First-principles data

Task: estimate the PBEsol result for TaNb3N4 (P-6m2).
Answer: lattice constant a 2.954 Å and lattice constant c 11.05 Å

Q: What does rev-vdW-DF2 give for a bromine dopant on a sulfur site (next to 1 Mo and 2 Nb) in orthorhombic Mo2NbS8W (Pmm2) (1 in 16)?
A: The lattice constant a is 3.211 Å, the lattice constant b is 12.34 Å, the lattice constant c is 5.570 Å, the mean distance from the doped site to its 3 nearest neighbours is 2.616 Å and the change in volume per atom is 1.518 %.

Q: What does PBEsol give for the neutral nitrogen vacancy (site 2 of 4) in rhombohedral AlGa4N4P (R3m) (30-atom cell)?
A: The mean outward shift of the defect site's first shell of neighbours is -0.089 Å and the largest shift of a host atom is 0.150 Å.

Q: What does PBE give for a carbon dopant on a germanium site (next to 2 Si and 2 Sn) in monoclinic Ge3Si2Sn (Cm) (under +2.4% of biaxial strain in the (001) plane, 1 in 15)?
A: The lattice constant a is 6.963 Å, the lattice constant b is 12.58 Å, the lattice constant c is 4.194 Å, the mean distance from the doped site to its 4 nearest neighbours is 2.156 Å and the change in volume per atom is -2.627 %.

Task: estimate the PBE result for a (11-20)-oriented rhombohedral CoPd surface (R-3m) (9.4 Å film).
Answer: mean distance to the nearest neighbour 2.519 Å, distance between the film's outermost nuclei 8.146 Å and shortest distance between two atoms 2.361 Å

Q: What does PBE give for a phosphorus dopant on a nitrogen site (site 2 of 2) in trigonal MoN2Ta (P-3m1) (4.17% P)?
A: The density of states within about 0.4 eV of the Fermi level is 0.419 states/eV per atom.

Q: What does PBE give for a (11-20)-oriented rhombohedral Al3GaSb4 surface (R3m) (6.6 Å film)?
A: The ionization energy is 4.82 eV.

Task: estimate the r2SCAN+D3(BJ) result for monoclinic BiSb5Te9 (Cm).
Answer: mean spacing of the layers 10.35 Å